Relaxed structures from a DFT study of interstitial O near the interface of HfO2/SiO2 on Si0.75Ge0.25(001) strained to Si

They can include metastable forms and reference structures, such as a clean host or a free molecule. Learned potentials proposed many of the starting structures, and made any amorphous part.

A periodic cell (Ge22H4Hf33O131Si100, charge +1, net moment 1 μB), relaxed in r2SCAN:
290
Lattice="10.8885 0 0 0 10.8885 0 1.0626 -0.3853 38.1647" pbc="T T T"
O 2.843 2.764 0.102
Si 4.048 3.863 0.214
O 8.314 8.134 0.152
Si 9.477 9.271 0.191
Si 1.59 1.75 0.317
Si 1.999 7.054 0.277
Si 4.074 9.39 0.272
Si 7.207 6.977 0.393
Si 7.503 1.801 0.471
Si 9.146 3.572 0.476
Ge 2.826 0.054 1.543
Si 0.248 8.137 1.497
Si 8.513 0.052 1.633
Si 5.68 2.774 1.606
Si 3.066 5.505 1.638
Ge 5.589 8.179 1.634
Ge 8.304 5.383 1.737
Ge 0.064 2.753 1.769
Si 4.295 1.373 2.928
Ge 1.557 4.209 2.991
Si 9.81 6.788 2.951
Si 1.518 9.519 2.968
Ge 7.02 9.614 2.963
Si 6.914 4.087 3.135
Si 4.331 6.804 3.106
Si 9.762 1.291 3.174
Si 5.61 0.039 4.38
Ge 2.933 2.731 4.364
Si 8.343 2.71 4.434
Si 0.195 5.502 4.442
Si 2.908 8.197 4.374
Ge 8.402 8.156 4.353
Si 5.646 5.47 4.515
Si 0.256 10.84 4.471
Si 1.585 1.363 5.804
Si 6.975 1.361 5.756
Si 4.26 4.1 5.786
Si 9.729 4.09 5.783
Si 1.564 6.847 5.755
Si 7.038 6.826 5.822
Si 4.282 9.544 5.769
Si 9.74 9.515 5.774
Si 2.962 0.036 7.174
Ge 8.352 -0.007 7.151
Si 0.206 2.727 7.167
Ge 5.615 2.714 7.159
Ge 2.9 5.47 7.172
Si 8.403 5.468 7.18
Ge 11.064 8.143 7.183
Si 5.653 8.189 7.172
Si 9.732 1.365 8.528
Si 4.314 6.808 8.545
Ge 1.564 9.562 8.549
Si 4.29 1.365 8.589
Si 1.535 4.097 8.559
Ge 6.998 4.117 8.555
Si 9.718 6.791 8.606
Si 7.004 9.523 8.571
Si 5.687 0.022 9.943
Si 11.027 -0.002 9.929
Si 2.944 2.785 9.911
Ge 8.366 2.698 9.973
Si 11.086 5.441 9.969
Si 5.622 5.46 9.97
Ge 2.951 8.155 9.964
Si 8.352 8.165 9.961
Si 1.55 1.392 11.141
Si 9.705 4.11 11.319
Si 1.552 6.794 11.346
Si 6.985 6.806 11.315
Si 4.366 9.539 11.277
Si 6.999 1.341 11.4
Si 4.29 4.105 11.376
Si 9.688 9.528 11.36
Ge 2.94 0.071 12.508
Ge 11.089 2.669 12.59
Si 2.954 5.517 12.742
Si 11.081 8.164 12.705
Si 8.334 -0.029 12.798
Si 5.65 2.721 12.77
Ge 8.318 5.447 12.757
Ge 5.668 8.181 12.759
Si 1.631 9.58 13.892
Si 4.277 1.296 14.045
Ge 1.56 4.078 13.986
Si 9.788 1.299 14.052
Si 9.738 6.842 14.116
Si 6.946 4.062 14.215
Si 4.217 6.91 14.198
Ge 7.007 9.536 14.333
Si 0.55 0.17 15.331
Si 2.682 2.464 15.263
Si 8.695 2.894 15.334
Si 10.873 5.197 15.325
Si 3.232 8.756 15.384
Si 5.034 10.413 15.411
Si 5.817 5.77 15.48
Si 8.222 7.875 15.619
O 1.588 1.358 15.762
O 9.719 4.1 15.788
O 7.061 6.758 15.852
H 0.716 5.805 16.452
O 3.276 3.168 16.598
O 8.298 2.012 16.662
O 11.175 10.232 16.722
H 5.291 -0.021 16.807
O 2.438 8.621 16.84
O 5.118 5.508 16.936
O 8.797 8.212 17.117
O 6.436 3.435 17.627
Si 1.227 9.315 17.704
O 11.331 3.736 17.959
Si 7.73 2.583 18.069
O 9.708 5.956 18.097
Si 2.917 3.253 18.172
Si 5.488 4.592 18.212
O 11.14 8.185 18.333
Si 9.647 7.558 18.35
O 1.691 4.316 18.482
O 2.731 1.768 18.717
O 8.87 3.51 18.732
Si 10.114 4.538 18.777
O 4.145 4.007 18.883
O 1.896 10.184 18.888
O 7.218 1.463 19.085
O 6.28 5.36 19.385
Si 2.055 0.691 19.708
O 8.92 7.813 19.793
O 0.578 1.275 20.053
O 6.65 10.036 20.158
O 10.569 4.8 20.282
Si 7.468 0.545 20.395
O 9.09 0.365 20.496
Si 6.438 5.146 20.985
O 2.918 0.527 21.054
Si 10.362 1.065 21.191
O 7.836 4.519 21.444
Si 9.178 8.026 21.386
Hf 5.978 8.788 21.504
O 5.269 4.173 21.568
O 6.37 6.661 21.591
O 10.364 8.986 21.692
O 7.047 1.201 21.797
O 3.228 5.757 21.813
O 10.05 2.455 22.039
Hf 9.764 4.491 22.009
O 4.114 8.232 22.025
O 9.338 6.612 22.223
O 7.846 8.578 22.243
O 2.863 3.131 22.319
Si 3.881 4.371 22.338
O 1.519 7.694 22.309
O 10.96 0.285 22.485
Si 2.985 7.184 22.523
O 5.343 10.296 22.74
Hf 3.159 1.025 22.958
O 11.329 4.848 23.296
Hf 0.666 9.239 23.272
Hf 7.59 6.622 23.459
O 2.551 9.953 23.455
Hf 6.569 0.843 23.697
O 4.908 1.97 23.751
O 1.58 1.806 23.87
O 3.839 4.609 23.995
O 6.473 5.012 23.976
Hf 10.424 1.538 24.11
O 8.401 1.977 24.144
O 8.881 4.862 24.109
O 5.868 7.614 24.14
O 3.329 7.211 24.198
Hf 1.853 3.82 24.33
Hf 4.416 9.193 24.283
O 11.447 7.832 24.815
Hf 10.43 6.034 24.902
O 8.708 7.433 24.935
O 10.632 10.601 24.886
O 6.21 10.137 25.046
Hf 5.038 5.932 25.128
O 3.71 0.338 25.202
Hf 7.505 3.604 25.152
O 10.999 3.081 25.401
O 1.378 5.477 25.634
O 6.585 1.664 25.703
Hf 4.548 2.202 25.883
O 2.717 3.006 26.047
O 5.588 4.013 26.074
Hf 2.149 7.317 26.161
O 3.712 8.771 26.187
O 6.68 6.282 26.476
O 3.757 6.023 26.655
O 8.598 9.763 26.669
O 9.783 5.997 26.77
Hf 6.813 -0.253 26.909
Hf 8.287 7.583 26.934
Hf 10.514 10.42 26.939
O 1.448 0.778 27
O 7.99 3.756 27.049
O 1.272 9.119 27.02
Hf 3.011 10.474 27.055
O 9.916 1.455 27.174
Hf 0.928 2.717 27.304
O 4.688 0.878 27.503
O 6.493 8.809 27.713
Hf 6.497 4.91 28.031
O 1.939 6.903 28.224
O 9.961 7.941 28.181
O 7.261 1.124 28.344
O 10.38 3.911 28.354
Hf 8.866 2.492 28.523
O 2.234 3.785 28.467
O 4.898 3.651 28.588
Hf 3.368 5.469 28.636
O 8.009 6.167 28.696
Hf 9.941 5.852 28.907
O 5.213 6.377 29
O 2.76 9.718 29.015
O 10.611 10.334 29.023
Hf 0.822 8.508 29.127
Hf 5.591 1.871 29.351
O 0.914 1.864 29.499
Hf 5.759 8.315 29.539
O 7.288 3.463 29.55
O 5.401 10.472 29.81
O 3.722 1.5 30.048
Hf 2.349 2.962 30.346
O 11.059 6.933 30.271
O 9.265 1.876 30.422
O 2.899 5.105 30.528
O 7.374 8.191 30.523
Hf 10.889 0.487 30.732
Hf 3.598 10.354 30.666
O 9.525 4.66 30.892
O 4.394 8.459 31.041
O 0.909 9.357 31.037
O 5.843 2.496 31.389
Hf 7.917 3.236 31.537
O 1.938 0.852 31.753
O 1.046 3.684 31.801
Si 10.567 4.498 32.105
Si 7.699 8.4 32.09
O 3.492 3.374 32.222
O 7.066 4.921 32.225
Hf 11.151 7.862 32.283
O 9.872 0.088 32.427
O 2.381 7.207 32.411
O 9.16 7.841 32.365
O 7.449 9.949 32.458
Hf 2.502 5.178 32.598
Si 4.823 2.594 32.66
O 7.798 1.705 32.788
O 11.222 5.807 32.776
O 6.489 7.586 32.91
O 3.204 9.831 32.853
O 4.253 1.115 33.046
Si 8.398 0.241 33.065
Si 2.74 0.469 33.138
O 4.713 5.936 33.089
Hf 4.044 7.945 33.102
O 9.751 3.578 33.209
Si 6.362 5.932 33.234
O 5.43 3.314 33.998
O 11.194 8.709 34.086
O 1.917 0.774 34.46
O 2.423 5.175 34.568
O 8.254 0.053 34.693
O 7.172 5.83 34.653
Si 9.968 3.425 34.863
O 3.407 7.594 34.971
O 11.494 2.878 35.217
O 8.781 2.497 35.419
O 9.627 4.901 35.419
O 9.25 7.458 35.405
O 3.478 2.535 35.494
Si 5.104 2.788 35.517
Si 10.753 8.122 35.509
Si 1.944 1.957 35.573
Si 8.478 6.048 35.6
Si 2.429 6.429 35.581
Si 7.795 1.228 35.696
O 6.183 1.558 35.666
O 11.814 6.963 35.891
O 5.437 3.78 36.781
O 10.806 9.198 36.767
O 1.847 1.267 37.044
O 2.843 5.851 37.057
O 7.866 5.971 37.111
O 8.113 0.757 37.207
H 5.791 9.581 37.235
H 10.721 3.642 37.337
O 4.024 7.904 37.976

A periodic cell (Ge22H4Hf33O131Si100, charge -1, net moment 1 μB), relaxed in r2SCAN:
290
Lattice="10.8885 0 0 0 10.8885 0 1.0626 -0.3853 38.1647" pbc="T T T"
O 2.859 2.757 0.084
O 8.326 8.128 0.127
Si 4.065 3.854 0.226
Si 9.492 9.262 0.199
Si 1.61 1.741 0.333
Si 2.015 7.051 0.292
Si 4.087 9.383 0.287
Si 7.22 6.973 0.403
Si 7.518 1.793 0.489
Si 9.159 3.563 0.49
Ge 2.842 0.049 1.548
Si 0.259 8.13 1.5
Si 8.531 0.042 1.636
Si 5.693 2.765 1.611
Si 3.085 5.499 1.639
Ge 5.605 8.172 1.635
Ge 8.318 5.383 1.735
Ge 0.083 2.746 1.77
Si 4.31 1.368 2.944
Ge 1.575 4.204 3.001
Si 9.824 6.783 2.965
Si 1.534 9.512 2.974
Ge 7.037 9.606 2.974
Si 6.931 4.083 3.137
Si 4.349 6.796 3.114
Si 9.781 1.282 3.178
Si 5.629 0.033 4.379
Ge 2.948 2.728 4.365
Si 8.36 2.703 4.43
Si 0.219 5.5 4.438
Si 2.925 8.19 4.374
Ge 8.418 8.152 4.354
Si 5.665 5.462 4.518
Si 0.272 10.833 4.475
Si 1.603 1.358 5.809
Si 6.99 1.361 5.76
Si 4.275 4.096 5.794
Si 9.753 4.084 5.78
Si 1.581 6.846 5.764
Si 7.055 6.82 5.828
Si 4.3 9.539 5.773
Si 9.755 9.51 5.784
Ge 8.37 -0.003 7.145
Si 2.98 0.033 7.172
Si 0.225 2.722 7.168
Ge 5.625 2.706 7.158
Ge 2.922 5.474 7.17
Si 8.427 5.459 7.169
Ge 11.083 8.139 7.183
Si 5.669 8.184 7.172
Si 9.751 1.361 8.538
Ge 7.021 4.11 8.545
Si 4.303 1.357 8.601
Si 1.562 4.095 8.557
Si 4.329 6.812 8.559
Si 9.735 6.782 8.603
Si 7.018 9.528 8.566
Ge 1.585 9.562 8.554
Si 5.699 0.011 9.948
Si 11.051 -0.005 9.929
Si 2.959 2.782 9.919
Si 5.657 5.459 9.949
Si 8.37 8.171 9.938
Ge 8.373 2.69 9.964
Si 11.11 5.434 9.957
Ge 2.972 8.169 9.973
Si 1.552 1.397 11.164
Si 9.726 4.098 11.299
Si 1.569 6.795 11.339
Si 6.996 6.831 11.296
Si 4.383 9.547 11.317
Si 7.017 1.322 11.406
Si 4.343 4.098 11.363
Si 9.704 9.522 11.353
Ge 2.966 0.106 12.532
Ge 11.038 2.64 12.607
Si 3.009 5.525 12.691
Ge 8.361 5.479 12.685
Si 11.092 8.164 12.702
Si 8.352 -0.044 12.805
Si 5.684 2.705 12.785
Ge 5.688 8.165 12.784
Ge 1.613 4.063 13.868
Si 1.627 9.602 13.884
Si 4.3 1.319 14.114
Si 9.734 1.293 14.097
Si 7.007 4.127 14.128
Si 9.747 6.823 14.114
Si 4.228 6.879 14.218
Ge 7.051 9.515 14.363
Si 11.002 5.207 15.233
Si 0.515 0.184 15.33
Si 2.645 2.497 15.26
Si 3.245 8.758 15.357
Si 5.064 10.394 15.421
Si 5.835 5.704 15.496
O 1.568 1.363 15.739
O 10.006 3.987 15.714
Si 8.231 7.809 15.655
Si 8.436 3.533 15.893
O 6.954 6.831 15.875
H 0.874 5.838 16.336
O 3.036 3.297 16.609
O 8.236 2.096 16.67
O 11.186 10.226 16.719
H 5.302 -0.07 16.83
O 2.461 8.618 16.823
O 5.136 5.23 16.877
O 7.83 4.38 17.138
O 8.893 8.016 17.143
Si 1.269 9.335 17.688
Si 7.792 2.858 18.133
Si 2.557 3.377 18.157
O 10.075 5.866 18.184
O 1.029 3.919 18.262
Si 5.266 4.504 18.321
O 6.126 3.152 18.375
Si 9.795 7.44 18.375
O 11.212 8.23 18.39
O 2.691 1.886 18.758
O 3.716 4.291 18.834
O 1.981 10.235 18.831
O 9.27 3.367 18.885
Si 10.485 4.44 18.874
O 7.632 1.481 19.078
O 5.977 5.497 19.412
Si 2.067 0.731 19.673
O 9.021 7.696 19.811
O 11.444 1.219 20.032
O 6.678 10.087 20.133
Si 7.553 0.584 20.365
O 10.796 4.797 20.426
O 9.111 0.196 20.721
Si 6.382 5.162 20.937
O 2.924 0.545 21.03
Si 10.397 1.001 21.214
O 7.83 4.555 21.304
Si 9.216 7.968 21.397
Hf 6.021 8.794 21.426
O 5.284 4.137 21.595
O 6.36 6.643 21.638
O 7.039 1.245 21.762
O 3.259 5.745 21.826
O 10.373 8.942 21.767
Hf 9.735 4.438 21.966
O 10.066 2.395 22.065
O 4.171 8.223 22.072
O 7.856 8.533 22.202
O 2.839 3.131 22.32
Si 3.888 4.346 22.341
O 9.359 6.568 22.272
O 1.569 7.693 22.306
O 11.105 0.274 22.494
Si 3.029 7.172 22.529
O 5.422 10.252 22.713
Hf 3.137 1.019 22.928
O 11.294 4.794 23.313
Hf 0.712 9.226 23.28
Hf 7.575 6.584 23.448
O 2.608 9.942 23.454
Hf 6.582 0.848 23.636
O 4.892 1.935 23.722
O 1.607 1.805 23.915
O 3.845 4.572 24.007
O 6.466 4.97 23.988
Hf 10.449 1.529 24.099
O 8.862 4.834 24.113
O 8.42 1.958 24.153
O 3.349 7.179 24.208
O 5.889 7.573 24.204
Hf 1.851 3.818 24.332
Hf 4.467 9.164 24.259
O 11.462 7.82 24.816
Hf 10.425 6.024 24.864
O 8.707 7.417 24.927
O 10.644 10.591 24.887
O 6.229 10.133 25.026
Hf 5.043 5.899 25.143
O 3.722 0.326 25.225
Hf 7.515 3.581 25.165
O 11.001 3.051 25.421
O 1.372 5.47 25.623
O 6.581 1.657 25.68
Hf 4.544 2.181 25.854
O 2.721 3.002 26.067
O 5.595 3.992 26.109
Hf 2.159 7.302 26.155
O 3.722 8.755 26.172
O 6.691 6.261 26.496
O 3.757 6.002 26.666
O 8.613 9.744 26.663
O 9.785 5.982 26.751
Hf 6.835 -0.254 26.877
Hf 8.299 7.561 26.915
Hf 10.531 10.399 26.933
O 1.462 0.756 27.012
O 1.289 9.104 27.021
Hf 3.035 10.457 27.045
O 7.999 3.737 27.065
O 9.929 1.429 27.194
Hf 0.945 2.696 27.303
O 4.695 0.889 27.509
O 6.49 8.821 27.705
Hf 6.509 4.895 28.047
O 1.942 6.885 28.224
O 9.981 7.927 28.165
O 7.267 1.115 28.334
O 10.392 3.895 28.354
Hf 8.879 2.476 28.524
O 2.236 3.78 28.479
O 4.9 3.665 28.637
Hf 3.382 5.458 28.645
O 8.03 6.147 28.705
Hf 9.961 5.84 28.885
O 5.224 6.383 29.005
O 2.784 9.694 29.017
O 10.625 10.314 29.028
Hf 0.839 8.493 29.123
Hf 5.597 1.857 29.348
O 0.928 1.85 29.512
Hf 5.767 8.322 29.531
O 7.298 3.442 29.559
O 5.409 10.475 29.825
O 3.728 1.488 30.054
Hf 2.363 2.955 30.35
O 11.065 6.922 30.267
O 9.277 1.854 30.426
O 2.903 5.103 30.538
O 7.384 8.195 30.514
Hf 10.902 0.471 30.732
Hf 3.601 10.344 30.671
O 9.54 4.637 30.895
O 4.41 8.455 31.046
O 0.933 9.342 31.038
O 5.856 2.476 31.395
Hf 7.931 3.218 31.539
O 1.95 0.833 31.762
O 1.062 3.667 31.811
Si 10.58 4.48 32.11
Si 7.713 8.389 32.082
O 3.51 3.365 32.223
O 7.079 4.905 32.225
Hf 11.166 7.848 32.283
O 9.887 0.07 32.431
O 2.394 7.194 32.414
O 9.173 7.829 32.352
O 7.464 9.935 32.466
Hf 2.515 5.164 32.606
Si 4.837 2.581 32.667
O 7.816 1.688 32.789
O 11.236 5.793 32.774
O 6.506 7.571 32.901
O 3.218 9.818 32.862
Si 8.415 0.226 33.073
Si 2.752 0.455 33.147
O 4.263 1.102 33.051
O 4.73 5.924 33.092
Hf 4.059 7.932 33.104
O 9.767 3.564 33.216
Si 6.379 5.918 33.235
O 5.445 3.301 34.002
O 11.201 8.698 34.082
O 1.929 0.76 34.467
O 2.444 5.169 34.574
O 8.27 0.041 34.7
O 7.19 5.82 34.651
Si 9.984 3.414 34.874
O 3.423 7.584 34.969
O 11.512 2.866 35.216
O 8.794 2.484 35.417
O 9.641 4.892 35.419
O 9.265 7.447 35.394
O 3.492 2.524 35.486
Si 5.12 2.778 35.527
Si 10.765 8.115 35.513
Si 1.961 1.943 35.586
Si 8.492 6.04 35.609
Si 2.447 6.422 35.591
Si 7.811 1.216 35.708
O 6.198 1.544 35.663
O 11.827 6.952 35.878
O 5.456 3.77 36.782
O 10.824 9.189 36.765
O 1.866 1.253 37.05
O 2.856 5.849 37.063
O 7.877 5.966 37.112
O 8.131 0.75 37.214
H 5.803 9.572 37.246
H 10.722 3.614 37.339
O 4.035 7.901 37.972

A periodic cell (Ge22H4Hf33O131Si100), relaxed in r2SCAN:
290
Lattice="10.8885 0 0 0 10.8885 0 1.0626 -0.3853 38.1647" pbc="T T T"
O 2.853 2.767 0.099
O 8.32 8.139 0.141
Si 4.063 3.861 0.218
Si 9.49 9.269 0.191
Si 1.605 1.748 0.327
Si 2.011 7.055 0.284
Si 4.082 9.392 0.28
Si 7.216 6.979 0.395
Si 7.516 1.8 0.48
Si 9.157 3.571 0.484
Ge 2.838 0.057 1.543
Si 0.256 8.135 1.493
Si 8.53 0.05 1.63
Si 5.691 2.772 1.605
Si 3.083 5.506 1.634
Ge 5.599 8.178 1.628
Ge 8.313 5.388 1.731
Ge 0.077 2.752 1.768
Si 4.306 1.376 2.936
Ge 1.57 4.213 2.992
Si 9.819 6.789 2.957
Si 1.528 9.52 2.966
Ge 7.031 9.615 2.963
Si 6.926 4.091 3.131
Si 4.344 6.805 3.107
Si 9.774 1.291 3.175
Ge 8.411 8.159 4.345
Si 5.623 0.041 4.372
Ge 2.942 2.737 4.356
Si 8.353 2.713 4.426
Si 0.212 5.507 4.432
Si 2.918 8.199 4.366
Si 5.659 5.471 4.511
Si 0.267 10.84 4.469
Si 1.597 1.367 5.8
Si 6.982 1.368 5.753
Si 4.269 4.104 5.785
Si 9.745 4.094 5.774
Si 7.049 6.829 5.82
Si 1.575 6.854 5.755
Si 4.293 9.546 5.763
Si 9.748 9.517 5.774
Ge 8.361 0.002 7.137
Si 2.974 0.042 7.164
Si 0.218 2.731 7.159
Ge 5.617 2.715 7.153
Ge 2.916 5.482 7.162
Si 8.42 5.47 7.164
Ge 11.074 8.146 7.176
Si 5.66 8.191 7.163
Si 9.742 1.368 8.525
Si 1.552 4.106 8.544
Ge 7.013 4.12 8.537
Ge 1.579 9.568 8.544
Si 4.293 1.365 8.594
Si 4.322 6.819 8.55
Si 9.728 6.794 8.6
Si 7.006 9.537 8.556
Si 5.686 0.016 9.943
Si 11.038 0.003 9.924
Si 2.945 2.794 9.909
Si 5.65 5.467 9.946
Si 8.355 8.184 9.935
Ge 8.366 2.694 9.957
Si 11.105 5.445 9.95
Ge 2.964 8.177 9.97
Si 1.555 1.388 11.15
Si 9.717 4.106 11.284
Si 1.562 6.804 11.335
Si 6.989 6.838 11.291
Si 4.378 9.547 11.313
Si 9.702 9.53 11.349
Si 7.004 1.331 11.393
Si 4.33 4.104 11.35
Ge 2.959 0.109 12.544
Ge 11.049 2.664 12.609
Si 3.004 5.53 12.686
Ge 8.356 5.485 12.684
Si 11.073 8.162 12.704
Si 8.312 -0.05 12.815
Si 5.663 2.705 12.772
Ge 5.686 8.171 12.79
Ge 1.625 4.068 13.879
Si 1.608 9.603 13.873
Si 9.806 1.228 14.034
Si 4.297 1.321 14.12
Si 6.993 4.121 14.095
Si 9.741 6.819 14.12
Si 4.221 6.886 14.21
Ge 7.04 9.507 14.389
Si 10.991 5.195 15.233
Si 2.655 2.505 15.277
Si 0.531 0.187 15.386
Si 3.233 8.768 15.376
Si 5.061 10.408 15.44
Si 5.836 5.698 15.52
O 9.984 3.953 15.639
Si 8.238 7.801 15.673
O 1.575 1.369 15.755
Si 8.415 3.545 15.889
O 6.956 6.824 15.866
H 0.848 5.798 16.357
O 8.219 2.094 16.626
O 3.043 3.304 16.619
O 11.195 10.212 16.744
H 5.298 -0.057 16.847
O 2.457 8.609 16.831
O 5.132 5.227 16.887
O 7.825 4.393 17.119
O 8.901 8.003 17.151
Si 1.275 9.316 17.726
Si 7.79 2.826 18.126
Si 2.558 3.363 18.173
O 10.07 5.843 18.179
O 6.128 3.135 18.337
O 1.029 3.905 18.256
Si 5.269 4.489 18.336
Si 9.794 7.416 18.394
O 11.216 8.201 18.395
O 2.691 1.864 18.744
O 9.273 3.338 18.835
O 3.721 4.274 18.846
Si 10.482 4.418 18.878
O 1.988 10.22 18.85
O 7.626 1.45 19.05
O 5.993 5.472 19.414
Si 2.078 0.724 19.694
O 9.019 7.681 19.814
O 0.566 1.214 20.038
O 6.685 10.069 20.124
Si 7.557 0.566 20.359
O 10.782 4.766 20.424
O 9.122 0.195 20.695
Si 6.399 5.15 20.949
O 2.942 0.541 21.037
Si 10.401 0.994 21.22
O 7.845 4.527 21.287
Si 9.221 7.961 21.404
Hf 6.029 8.789 21.438
O 5.295 4.13 21.598
O 6.386 6.636 21.634
O 10.39 8.93 21.748
O 7.048 1.234 21.75
O 3.271 5.736 21.824
Hf 9.736 4.429 21.992
O 10.069 2.388 22.065
O 4.179 8.213 22.057
O 7.87 8.537 22.21
O 2.852 3.122 22.322
Si 3.899 4.338 22.347
O 9.359 6.56 22.269
O 1.578 7.683 22.301
O 11.098 0.262 22.497
Si 3.039 7.164 22.527
O 5.425 10.251 22.713
Hf 3.151 1.014 22.946
O 11.305 4.793 23.315
Hf 0.72 9.214 23.278
O 2.612 9.932 23.45
Hf 7.585 6.592 23.465
Hf 6.592 0.845 23.636
O 4.906 1.936 23.724
O 1.61 1.798 23.912
O 3.853 4.568 24.01
O 6.477 4.972 23.984
Hf 10.455 1.518 24.11
O 8.426 1.956 24.147
O 8.872 4.831 24.113
O 3.361 7.177 24.204
O 5.897 7.577 24.2
Hf 1.859 3.813 24.337
Hf 4.471 9.164 24.263
O 11.473 7.81 24.813
Hf 10.436 6.017 24.876
O 8.724 7.417 24.934
O 10.652 10.58 24.889
O 6.235 10.135 25.024
Hf 5.051 5.897 25.143
O 3.725 0.325 25.213
Hf 7.519 3.577 25.167
O 11.008 3.049 25.421
O 1.384 5.463 25.628
O 6.591 1.654 25.68
Hf 4.554 2.179 25.859
O 2.729 2.994 26.066
O 5.602 3.99 26.103
Hf 2.169 7.298 26.158
O 3.73 8.754 26.171
O 6.701 6.256 26.492
O 3.768 6.001 26.666
O 8.618 9.741 26.664
O 9.794 5.975 26.758
Hf 6.84 -0.259 26.88
Hf 8.306 7.56 26.924
Hf 10.535 10.394 26.937
O 1.466 0.753 27.01
O 1.295 9.098 27.02
Hf 3.038 10.455 27.044
O 8.006 3.734 27.064
O 9.933 1.425 27.189
Hf 0.95 2.692 27.307
O 4.701 0.881 27.504
O 6.498 8.813 27.704
Hf 6.516 4.893 28.047
O 1.951 6.881 28.225
O 9.988 7.924 28.167
O 7.271 1.111 28.333
O 10.397 3.889 28.357
Hf 8.884 2.47 28.524
O 2.243 3.775 28.479
O 4.908 3.658 28.629
Hf 3.389 5.453 28.645
O 8.036 6.145 28.706
Hf 9.967 5.835 28.89
O 5.231 6.377 29.005
O 2.788 9.693 29.013
O 10.631 10.31 29.028
Hf 0.847 8.49 29.123
Hf 5.603 1.853 29.348
O 0.932 1.846 29.51
Hf 5.773 8.318 29.531
O 7.304 3.439 29.558
O 5.413 10.47 29.821
O 3.733 1.485 30.053
O 11.072 6.92 30.269
O 9.281 1.851 30.427
Hf 2.367 2.951 30.351
O 2.909 5.099 30.538
O 7.39 8.194 30.514
Hf 10.906 0.468 30.733
Hf 3.605 10.34 30.668
O 9.544 4.636 30.896
O 4.413 8.451 31.045
O 0.942 9.34 31.037
O 5.862 2.472 31.395
Hf 7.936 3.216 31.538
O 1.955 0.834 31.762
O 1.066 3.666 31.812
Si 10.585 4.48 32.11
Si 7.718 8.388 32.082
O 3.514 3.363 32.224
O 7.082 4.902 32.226
Hf 11.17 7.846 32.279
O 9.892 0.066 32.432
O 2.399 7.193 32.415
O 9.178 7.827 32.356
O 7.467 9.933 32.468
Hf 2.52 5.163 32.604
Si 4.842 2.579 32.664
O 7.822 1.689 32.795
O 11.24 5.793 32.776
O 6.51 7.569 32.9
O 3.224 9.817 32.862
Si 8.419 0.224 33.072
Si 2.758 0.454 33.146
O 4.268 1.103 33.058
O 4.732 5.922 33.092
Hf 4.064 7.931 33.1
O 9.771 3.564 33.218
Si 6.382 5.917 33.231
O 5.448 3.302 34.001
O 11.209 8.696 34.082
O 1.933 0.761 34.468
O 2.443 5.167 34.575
O 8.274 0.04 34.701
O 7.192 5.82 34.651
Si 9.986 3.415 34.871
O 3.428 7.584 34.971
O 11.513 2.867 35.222
O 8.799 2.485 35.425
O 9.643 4.891 35.424
O 9.269 7.448 35.401
O 3.495 2.524 35.495
Si 5.122 2.778 35.522
Si 10.77 8.114 35.508
Si 1.962 1.944 35.581
Si 8.495 6.04 35.603
Si 2.45 6.423 35.586
Si 7.814 1.218 35.702
O 6.201 1.547 35.668
O 11.833 6.956 35.889
O 5.455 3.771 36.781
O 10.822 9.192 36.764
O 1.864 1.256 37.05
O 2.86 5.849 37.062
O 7.878 5.969 37.111
O 8.129 0.751 37.214
H 5.801 9.582 37.243
H 10.73 3.63 37.34
O 4.028 7.911 37.975
